Computed values

Q: What does r2SCAN shifted to the HSE06 gap give for monoclinic copper(II) orthovanadate (P2$_1$/c)?
A: The refractive index at 589 nm (at 44° from c) is 2.18, the refractive index at 589 nm (along b) is 2.34 and the refractive index at 589 nm (at 23° from a) is 2.35.

Q: What does r2SCAN+U shifted to the HSE06 gap give for ZnCoAs2O7 (P21/c)?
A: The refractive index at 589 nm (at 44° from c) is 1.83, the refractive index at 589 nm (at 20° from a) is 1.87 and the refractive index at 589 nm (along b) is 1.88.

Q: What does r2SCAN+rVV10 shifted to the HSE06 gap give for peretaite (CaSb$_4$O$_4$(SO$_4$)$_2$(OH)$_2$·2H$_2$O)?
A: The refractive index at 589 nm (perpendicular to the bc plane) is 1.87, the refractive index at 589 nm (along b) is 1.90 and the refractive index at 589 nm (along c) is 1.95.

Task: estimate the r2SCAN+rVV10 shifted to the HSE06 gap result for TlBaSCl (R3m).
Answer: refractive index at 589 nm (across c) 2.25 and refractive index at 589 nm (along c) 2.21

Task: estimate the r2SCAN+rVV10 shifted to the HSE06 gap result for triclinic C$_{12}$H$_{33}$F$_{12}$N$_6$NaO$_{12}$Si$_2$ (P$\bar{1}$).
Answer: refractive index at 589 nm (at 42° from a) 1.49, refractive index at 589 nm (at 36° from c) 1.55 and refractive index at 589 nm (at 37° from b) 1.56

Q: What does r2SCAN+U+rVV10 shifted to the HSE06 gap give for RbZn2MnCl8 (P-1)?
A: The refractive index at 589 nm (at 49° from b) is 1.68, the refractive index at 589 nm (at 45° from c) is 1.98 and the refractive index at 589 nm (at 21° from a) is 2.13.

Q: What does r2SCAN shifted to the HSE06 gap give for tetragonal SrEuSi$_2$N$_4$ (I$\bar{4}$)?
A: The refractive index at 589 nm (across c) is 2.26 and the refractive index at 589 nm (along c) is 2.18.

Task: estimate the r2SCAN shifted to the HSE06 gap result for monoclinic KHg$_2$RhF$_8$ (P2/m).
Answer: refractive index at 589 nm (at 27° from a) 1.71, refractive index at 589 nm (along b) 1.84 and refractive index at 589 nm (at 39° from c) 1.91

Task: estimate the r2SCAN+rVV10 shifted to the HSE06 gap result for orthorhombic SrSb$_2$S$_4$ (Cmcm).
Answer: refractive index at 589 nm (along a) 4.53, refractive index at 589 nm (along b) 4.38 and refractive index at 589 nm (along c) 4.32

Q: What does r2SCAN+rVV10 shifted to the HSE06 gap give for orthorhombic Rb$_5$O$_2$F (Cmcm)?
A: The refractive index at 589 nm (along a) is 1.69, the refractive index at 589 nm (along b) is 1.91 and the refractive index at 589 nm (along c) is 1.94.

Task: estimate the r2SCAN+U shifted to the HSE06 gap result for MnPaAsO6 (P-31c).
Answer: refractive index at 589 nm (across c) 2.15 and refractive index at 589 nm (along c) 1.97

Task: estimate the r2SCAN+rVV10 shifted to the HSE06 gap result for rhombohedral NaInBr$_3$ (R3).
Answer: refractive index at 589 nm (across c) 2.13 and refractive index at 589 nm (along c) 2.14

Q: What does r2SCAN shifted to the HSE06 gap give for rhombohedral RbYbO$_2$ (R$\bar{3}$m)?
A: The refractive index at 589 nm (across c) is 1.79 and the refractive index at 589 nm (along c) is 1.72.

Q: What does r2SCAN shifted to the HSE06 gap give for orthorhombic EuEr$_2$S$_4$ (Pnma)?
A: The refractive index at 589 nm (along a) is 2.57, the refractive index at 589 nm (along b) is 2.27 and the refractive index at 589 nm (along c) is 2.44.

Q: What does r2SCAN shifted to the HSE06 gap give for monoclinic CsIn(HPO$_4$)$_2$ (P2$_1$/c)?
A: The refractive index at 589 nm (at 36° from a) is 1.62, the refractive index at 589 nm (along b) is 1.63 and the refractive index at 589 nm (at 40° from c) is 1.64.

Task: estimate the r2SCAN+rVV10 shifted to the HSE06 gap result for orthorhombic K$_2$CuBr$_3$ (Pnma).
Answer: refractive index at 589 nm (along a) 1.78, refractive index at 589 nm (along b) 1.81 and refractive index at 589 nm (along c) 1.77